| compound | symmetry | case | method | remark | result |
|---|---|---|---|---|---|
| monoclinic hafnia | - | complex of a substitutional N impurity at the O site and a substitutional Sr impurity at the Hf site, charge state +3, 3-fold coordinated O site, C1 symmetry | PBEsol at r²SCAN's lattice | - | average distance between the defect N atom and 2 neighboring O atoms 1.273 Å |
| alpha-Al2O3 | R-3c | N on O's site, charge +3, C1 symmetry | HSE06 at r²SCAN's lattice | the structure may be metastable in r2SCAN | average distance between the defect N atom and 2 neighboring O atoms 1.465 Å |
| m-zirconium dioxide | - | complex of a substitutional N impurity at the O site and a substitutional Si impurity at the Zr site, charge state +3, 3-fold coordinated O site, C1 symmetry | PBEsol at r²SCAN's lattice | - | average distance between the defect N atom and 2 neighboring O atoms 1.422 Å; average distance between the defect Si atom and 3 neighboring O atoms 1.755 Å |